Relaxed structures from a DFT study of Mn on In's site at the P core of the 30° Shockley partial in InP (F-43m)

They can include metastable forms and reference structures, such as a clean host or a free molecule. Learned potentials proposed many of the starting structures, and made any amorphous part.

The defect in the perfect supercell (In287MnP288, charge -2, net moment 4.7 μB), relaxed in r2SCAN:
576
Lattice="21.7031 -20.4618 0 21.7031 20.4618 0 0 0 16.707" pbc="T T T"
P 21.703 -17.907 0
In 24.114 -17.053 0
P 16.881 -14.497 0
P 24.116 -14.495 0
In 19.292 -13.644 0
In 26.529 -13.64 -0.001
P 12.058 -11.086 0
P 19.293 -11.085 0
P 26.53 -11.083 0
In 14.469 -10.233 0
In 21.706 -10.232 0
P 14.469 -7.674 0
P 21.706 -7.674 0
P 28.949 -7.671 -0.001
In 9.645 -6.822 0
In 16.881 -6.822 0
In 24.12 -6.823 0
P 9.646 -4.263 0
P 16.881 -4.263 0
P 24.118 -4.264 0
In 4.82 -3.412 0
In 12.057 -3.41 0
In 19.294 -3.411 0
P 4.823 -0.853 0
P 12.058 -0.852 0
P 19.292 -0.853 0
P 26.529 -0.855 0
P 33.761 -0.865 -0.001
P 40.993 -0.858 -0.001
In 7.234 0.001 0
In 14.469 0.003 0
In 21.705 0 0
P 7.236 2.558 0
P 14.469 2.559 0
P 21.703 2.557 0
P 28.939 2.554 0
P 36.172 2.553 0
In 9.647 3.416 0
In 16.879 3.416 -0.001
In 24.115 3.409 0
In 31.351 3.405 0
In 38.582 3.405 -0.001
P 9.65 5.971 -0.001
P 24.114 5.967 0
P 31.349 5.965 0
In 19.288 6.826 0
In 26.525 6.819 0
In 33.761 6.817 0
P 19.287 9.381 -0.001
P 26.525 9.377 0
In 21.696 10.232 0
In 28.936 10.229 0
P 28.937 12.788 0
In 24.108 13.639 -0.001
P 24.113 16.198 0
In 21.698 20.457 -0.001
In 34.991 -6.839 2.044
In 20.496 -17.055 2.088
P 20.498 -14.496 2.088
P 27.734 -14.493 2.088
In 15.675 -13.645 2.088
In 22.91 -13.642 2.088
P 15.675 -11.086 2.088
P 22.911 -11.084 2.088
P 30.148 -11.08 2.086
In 10.851 -10.233 2.088
In 18.087 -10.233 2.088
In 25.325 -10.231 2.087
P 10.852 -7.674 2.088
P 18.087 -7.674 2.088
P 25.325 -7.673 2.088
P 32.561 -7.668 2.079
In 13.263 -6.821 2.088
In 20.5 -6.822 2.088
In 27.742 -6.823 2.083
P 6.028 -4.264 2.088
P 13.263 -4.263 2.088
P 20.499 -4.264 2.088
P 27.738 -4.264 2.088
P 34.963 -4.272 2.079
In 8.439 -3.41 2.088
In 15.675 -3.41 2.088
In 22.913 -3.412 2.088
In 30.157 -3.42 2.078
In 37.37 -3.423 2.079
P 1.205 -0.855 2.088
P 8.44 -0.853 2.088
P 15.675 -0.852 2.088
P 22.91 -0.854 2.088
P 30.146 -0.859 2.088
P 37.376 -0.859 2.086
In 3.615 -0.001 2.088
In 10.852 0.003 2.088
In 18.087 0.002 2.088
In 25.324 -0.003 2.087
In 32.56 -0.01 2.083
In 39.784 -0.007 2.086
P 3.618 2.557 2.088
P 10.852 2.559 2.088
P 18.085 2.559 2.088
P 25.321 2.556 2.088
P 32.555 2.552 2.088
P 39.789 2.554 2.088
In 6.029 3.412 2.088
In 13.263 3.417 2.087
In 20.497 3.412 2.088
In 27.734 3.407 2.088
In 34.966 3.404 2.087
P 13.262 5.972 2.086
P 20.496 5.969 2.088
P 27.732 5.966 2.088
P 34.966 5.965 2.088
In 8.444 6.827 2.086
In 15.673 6.831 2.086
In 22.907 6.821 2.088
In 30.143 6.818 2.088
P 15.669 9.383 2.081
P 22.907 9.378 2.088
P 30.143 9.377 2.088
In 10.86 10.241 2.079
In 18.078 10.236 2.088
In 25.317 10.23 2.088
P 18.079 12.791 2.081
P 25.318 12.788 2.088
In 20.486 13.638 2.086
In 27.729 13.64 2.088
P 20.493 16.197 2.086
In 22.902 17.048 2.087
P 21.703 -17.906 4.177
In 24.114 -17.053 4.176
P 16.881 -14.497 4.177
P 24.116 -14.495 4.177
In 19.292 -13.644 4.177
In 26.529 -13.64 4.176
P 12.058 -11.086 4.177
P 19.293 -11.085 4.177
P 26.529 -11.083 4.176
In 14.469 -10.233 4.177
In 21.706 -10.232 4.177
In 28.944 -10.229 4.174
P 14.469 -7.674 4.177
P 21.706 -7.674 4.177
P 28.943 -7.672 4.176
In 9.645 -6.822 4.177
In 16.881 -6.821 4.177
In 24.12 -6.822 4.176
In 31.361 -6.825 4.166
P 9.646 -4.263 4.177
P 16.881 -4.263 4.177
P 24.118 -4.264 4.176
P 31.352 -4.265 4.175
P 38.579 -4.266 4.174
In 4.82 -3.412 4.176
In 12.057 -3.41 4.177
In 19.294 -3.41 4.177
In 26.533 -3.414 4.175
In 33.768 -3.422 4.166
P 4.823 -0.853 4.177
P 12.057 -0.852 4.177
P 19.292 -0.853 4.177
P 26.528 -0.855 4.177
P 33.761 -0.859 4.176
P 40.993 -0.856 4.176
In 7.234 0.001 4.177
In 14.469 0.003 4.176
In 21.705 0 4.177
In 28.942 -0.006 4.175
In 36.172 -0.008 4.174
P 7.235 2.558 4.177
P 14.468 2.559 4.176
P 21.703 2.557 4.177
P 28.939 2.554 4.177
P 36.172 2.553 4.176
In 9.647 3.414 4.176
In 16.88 3.414 4.176
In 24.115 3.409 4.177
In 31.351 3.405 4.176
In 38.582 3.405 4.176
P 9.648 5.97 4.176
P 16.878 5.97 4.175
P 24.114 5.967 4.177
P 31.349 5.965 4.177
In 12.06 6.828 4.175
In 19.289 6.823 4.176
In 26.525 6.819 4.177
In 33.761 6.817 4.177
P 12.058 9.382 4.174
P 19.289 9.379 4.176
P 26.525 9.377 4.177
In 14.472 10.237 4.173
In 21.699 10.231 4.176
In 28.936 10.229 4.177
P 14.463 12.792 4.17
P 21.7 12.789 4.175
P 28.937 12.788 4.177
In 16.875 13.635 4.173
In 24.11 13.64 4.176
P 24.113 16.198 4.176
In 19.285 17.045 4.175
In 21.7 20.458 4.176
In 20.496 -17.055 6.265
P 20.498 -14.496 6.265
P 27.734 -14.493 6.265
In 15.675 -13.645 6.265
In 22.91 -13.642 6.265
P 15.675 -11.086 6.265
P 22.911 -11.084 6.265
P 30.146 -11.081 6.265
In 10.851 -10.233 6.265
In 18.087 -10.233 6.265
In 25.325 -10.231 6.265
P 10.851 -7.674 6.265
P 18.087 -7.674 6.265
P 25.325 -7.673 6.265
P 32.555 -7.671 6.265
In 13.263 -6.821 6.265
In 20.5 -6.822 6.265
In 27.74 -6.823 6.265
In 34.97 -6.824 6.265
P 6.028 -4.264 6.265
P 13.263 -4.263 6.265
P 20.499 -4.264 6.265
P 27.735 -4.264 6.265
P 34.964 -4.265 6.265
In 8.439 -3.41 6.265
In 15.675 -3.41 6.265
In 22.913 -3.412 6.265
In 30.151 -3.417 6.265
In 37.376 -3.419 6.265
P 1.205 -0.854 6.265
P 8.44 -0.853 6.265
P 15.675 -0.852 6.265
P 22.91 -0.854 6.265
P 30.145 -0.856 6.265
P 37.376 -0.857 6.265
In 3.615 -0.001 6.265
In 10.852 0.002 6.265
In 18.087 0.001 6.265
In 25.324 -0.003 6.265
In 32.559 -0.008 6.265
In 39.786 -0.006 6.265
P 3.618 2.557 6.265
P 10.852 2.559 6.265
P 18.085 2.558 6.265
P 25.321 2.556 6.265
P 32.555 2.553 6.265
P 39.789 2.554 6.265
In 6.029 3.412 6.265
In 13.264 3.415 6.265
In 20.497 3.411 6.265
In 27.734 3.407 6.265
In 34.967 3.405 6.265
P 13.263 5.97 6.265
P 20.496 5.968 6.265
P 27.732 5.966 6.265
P 34.966 5.965 6.265
In 8.444 6.825 6.265
In 15.675 6.825 6.265
In 22.907 6.821 6.265
In 30.143 6.817 6.265
P 15.673 9.38 6.265
P 22.907 9.378 6.265
P 30.143 9.376 6.265
In 10.858 10.234 6.265
In 18.083 10.232 6.265
In 25.318 10.23 6.265
P 18.083 12.789 6.265
P 25.319 12.788 6.265
In 20.492 13.639 6.265
In 27.729 13.64 6.265
P 20.495 16.197 6.265
In 22.904 17.049 6.265
P 21.703 -17.906 8.354
In 24.114 -17.053 8.354
P 16.881 -14.497 8.354
P 24.116 -14.495 8.354
In 19.292 -13.644 8.354
In 26.529 -13.64 8.354
P 12.058 -11.086 8.354
P 19.293 -11.085 8.353
P 26.529 -11.083 8.354
In 14.469 -10.233 8.354
In 21.706 -10.232 8.354
In 28.944 -10.229 8.356
P 14.469 -7.674 8.353
P 21.706 -7.674 8.353
P 28.943 -7.672 8.354
In 9.645 -6.822 8.354
In 16.881 -6.821 8.353
In 24.12 -6.822 8.354
In 31.361 -6.825 8.364
P 9.646 -4.263 8.354
P 16.881 -4.263 8.353
P 24.118 -4.264 8.354
P 31.352 -4.265 8.355
P 38.579 -4.266 8.356
In 4.82 -3.412 8.354
In 12.057 -3.41 8.354
In 19.294 -3.411 8.354
In 26.533 -3.414 8.355
In 33.768 -3.422 8.364
P 4.823 -0.853 8.354
P 12.057 -0.852 8.354
P 19.292 -0.853 8.354
P 26.528 -0.855 8.354
P 33.761 -0.859 8.354
P 40.993 -0.856 8.354
In 7.234 0.001 8.354
In 14.469 0.003 8.354
In 21.705 -0.001 8.354
In 28.943 -0.006 8.355
In 36.172 -0.008 8.356
P 7.235 2.558 8.354
P 14.468 2.559 8.354
P 21.703 2.557 8.354
P 28.939 2.554 8.354
P 36.172 2.553 8.354
In 9.647 3.414 8.354
In 16.88 3.414 8.354
In 24.115 3.409 8.354
In 31.351 3.405 8.354
In 38.582 3.405 8.354
P 9.648 5.97 8.354
P 16.878 5.97 8.355
P 24.114 5.967 8.354
P 31.349 5.965 8.354
In 12.06 6.828 8.355
In 19.289 6.823 8.354
In 26.525 6.819 8.354
In 33.761 6.817 8.354
P 12.058 9.382 8.356
P 19.289 9.379 8.355
P 26.525 9.377 8.354
In 14.472 10.237 8.358
In 21.699 10.231 8.354
In 28.936 10.229 8.354
P 14.463 12.792 8.36
P 21.7 12.789 8.355
P 28.937 12.788 8.354
In 16.875 13.635 8.358
In 24.11 13.64 8.354
P 24.113 16.198 8.354
In 19.285 17.045 8.355
In 21.7 20.458 8.354
In 20.496 -17.055 10.442
P 20.498 -14.496 10.442
P 27.734 -14.493 10.442
In 15.675 -13.645 10.442
In 22.91 -13.642 10.442
P 15.675 -11.086 10.442
P 22.911 -11.084 10.442
P 30.148 -11.08 10.444
In 10.851 -10.233 10.442
In 18.087 -10.233 10.442
In 25.325 -10.231 10.443
P 10.852 -7.674 10.442
P 18.087 -7.674 10.442
P 25.325 -7.673 10.442
In 13.263 -6.821 10.442
In 20.5 -6.822 10.442
In 27.743 -6.823 10.447
P 6.028 -4.264 10.442
P 13.264 -4.263 10.442
P 20.499 -4.264 10.442
P 27.738 -4.264 10.442
In 8.439 -3.41 10.442
In 15.675 -3.41 10.442
In 22.913 -3.412 10.442
P 1.205 -0.855 10.442
P 8.44 -0.853 10.442
P 15.675 -0.852 10.442
P 22.91 -0.854 10.442
P 30.146 -0.858 10.442
P 37.376 -0.859 10.444
In 3.615 -0.001 10.442
In 10.852 0.003 10.442
In 18.087 0.002 10.442
In 25.324 -0.003 10.443
In 32.56 -0.01 10.447
In 39.784 -0.007 10.444
P 3.618 2.557 10.442
P 10.852 2.559 10.442
P 18.085 2.559 10.443
P 25.321 2.556 10.442
P 32.555 2.552 10.442
P 39.789 2.554 10.442
In 6.029 3.412 10.442
In 13.263 3.417 10.443
In 20.497 3.412 10.442
In 27.734 3.407 10.442
In 34.966 3.405 10.443
P 13.262 5.972 10.444
P 20.496 5.969 10.443
P 27.732 5.966 10.442
P 34.966 5.965 10.442
In 8.444 6.827 10.444
In 15.673 6.831 10.445
In 22.907 6.821 10.442
In 30.143 6.818 10.442
P 15.669 9.384 10.45
P 22.907 9.378 10.443
P 30.143 9.377 10.442
In 18.078 10.236 10.442
In 25.317 10.23 10.442
P 18.079 12.791 10.45
P 25.318 12.788 10.443
In 20.486 13.638 10.444
In 27.729 13.64 10.442
P 20.493 16.197 10.444
In 22.902 17.048 10.443
P 32.561 -7.668 10.451
In 34.99 -6.839 10.486
P 34.962 -4.272 10.451
In 30.157 -3.42 10.452
In 37.37 -3.423 10.452
In 10.86 10.241 10.452
P 21.703 -17.907 12.53
In 24.114 -17.053 12.53
P 16.881 -14.497 12.53
P 24.116 -14.495 12.53
In 19.292 -13.644 12.53
In 26.529 -13.64 12.531
P 12.058 -11.086 12.53
P 19.293 -11.085 12.53
P 26.53 -11.083 12.53
In 14.469 -10.233 12.53
In 21.706 -10.232 12.53
In 28.944 -10.226 12.535
P 14.469 -7.674 12.53
P 21.706 -7.674 12.53
P 28.949 -7.671 12.531
In 9.645 -6.822 12.53
In 16.882 -6.821 12.53
In 24.12 -6.823 12.53
P 9.646 -4.263 12.53
P 16.881 -4.263 12.53
P 24.118 -4.264 12.53
P 31.361 -4.272 12.532
P 38.575 -4.272 12.538
In 4.82 -3.412 12.53
In 12.057 -3.41 12.53
In 19.294 -3.411 12.53
In 26.534 -3.415 12.532
P 4.823 -0.853 12.53
P 12.058 -0.852 12.53
P 19.293 -0.853 12.53
P 26.529 -0.855 12.53
P 33.761 -0.865 12.531
P 40.993 -0.858 12.531
In 7.234 0.001 12.53
In 14.469 0.003 12.53
In 21.705 0 12.53
In 28.944 -0.006 12.532
In 36.169 -0.009 12.535
P 7.236 2.558 12.53
P 14.469 2.559 12.531
P 21.703 2.557 12.531
P 28.939 2.554 12.53
P 36.172 2.553 12.53
In 9.647 3.416 12.531
In 16.879 3.416 12.531
In 24.115 3.409 12.53
In 31.351 3.405 12.531
In 38.582 3.405 12.531
P 9.65 5.971 12.531
P 16.878 5.971 12.532
P 24.114 5.967 12.531
P 31.349 5.965 12.53
In 12.06 6.839 12.533
In 19.288 6.826 12.531
In 26.525 6.819 12.53
In 33.761 6.817 12.53
P 12.062 9.389 12.538
P 19.287 9.381 12.532
P 26.525 9.377 12.531
In 21.696 10.232 12.531
In 28.936 10.229 12.53
In 14.467 10.286 12.533
P 21.699 12.789 12.532
P 28.937 12.788 12.53
In 16.827 13.623 12.533
In 24.108 13.639 12.531
P 24.113 16.198 12.531
In 19.274 17.042 12.533
In 21.698 20.457 12.531
In 31.38 -6.838 12.573
In 33.787 -3.435 12.573
P 14.421 12.822 12.612
In 20.495 -17.056 14.619
P 20.498 -14.496 14.619
P 27.736 -14.493 14.619
In 15.675 -13.645 14.619
In 22.91 -13.643 14.619
P 15.675 -11.085 14.619
P 22.911 -11.085 14.619
P 30.154 -11.079 14.619
In 10.851 -10.233 14.619
In 18.087 -10.233 14.619
In 25.324 -10.231 14.619
In 32.56 -10.176 14.619
P 10.852 -7.674 14.619
P 18.087 -7.674 14.619
P 25.324 -7.674 14.619
P 32.65 -7.64 14.619
In 13.263 -6.821 14.619
In 20.5 -6.822 14.619
In 27.742 -6.826 14.619
Mn 34.967 -6.823 14.619
P 34.966 -4.366 14.618
P 6.028 -4.264 14.619
P 13.264 -4.263 14.619
P 20.499 -4.264 14.619
P 27.738 -4.266 14.619
In 8.439 -3.41 14.619
In 15.675 -3.41 14.619
In 22.913 -3.412 14.619
In 30.159 -3.422 14.619
In 37.327 -3.435 14.619
P 1.205 -0.855 14.619
P 8.441 -0.853 14.619
P 15.675 -0.852 14.619
P 22.911 -0.854 14.619
P 30.147 -0.859 14.619
P 37.376 -0.865 14.619
In 3.615 -0.001 14.619
In 10.852 0.003 14.619
In 18.087 0.002 14.619
In 25.324 -0.003 14.619
In 32.562 -0.009 14.619
In 39.781 -0.01 14.619
P 3.618 2.557 14.619
P 10.853 2.559 14.619
P 18.085 2.559 14.619
P 25.321 2.556 14.619
P 32.555 2.553 14.619
P 39.789 2.552 14.619
In 6.03 3.413 14.619
In 13.263 3.418 14.619
In 20.497 3.413 14.619
In 27.734 3.407 14.619
In 34.967 3.405 14.619
P 13.263 5.972 14.619
P 20.495 5.969 14.619
P 27.732 5.966 14.619
P 34.967 5.965 14.619
In 8.445 6.83 14.619
In 15.671 6.839 14.619
In 22.906 6.821 14.619
In 30.143 6.818 14.619
P 15.665 9.388 14.619
P 22.906 9.379 14.619
P 30.143 9.376 14.619
In 18.072 10.24 14.619
In 25.316 10.23 14.619
P 18.073 12.794 14.619
P 25.318 12.788 14.619
In 20.478 13.637 14.619
In 27.729 13.64 14.619
P 20.493 16.197 14.619
In 22.901 17.048 14.619
P 14.421 12.822 16.626
In 28.944 -10.226 16.702
In 31.38 -6.838 16.665
P 31.361 -4.272 16.705
P 38.575 -4.272 16.699
In 26.534 -3.415 16.705
In 33.787 -3.435 16.664
In 28.944 -0.006 16.705
In 36.169 -0.009 16.702
P 16.878 5.971 16.705
In 12.06 6.839 16.705
P 12.062 9.389 16.699
In 14.467 10.286 16.705
P 21.699 12.789 16.705
In 16.827 13.623 16.704
In 19.274 17.042 16.705
